PET-OMAD-S (machine-learned potential) predicts that Y₅Sc₃P₈ (space group R3̄m) has an elastic constant C44 of 77.40 GPa, a highest zone-centre vibration of the computed cell of 339.6 cm⁻¹, a Poisson's ratio (Hill average) of 0.229, a longitudinal speed of sound in a polycrystal of 6.254 km/s, a transverse speed of sound in a polycrystal of 3.708 km/s and an elastic Debye temperature of 446.3 K.
Stillinger-Weber (force field) gives Cd4HgSe5 (space group R3m) an elastic constant C44 of 25.83 GPa, a Poisson's ratio (Hill average) of 0.273, a longitudinal speed of sound in a polycrystal of 3.816 km/s, a transverse speed of sound in a polycrystal of 2.131 km/s and an elastic Debye temperature of 233.2 K.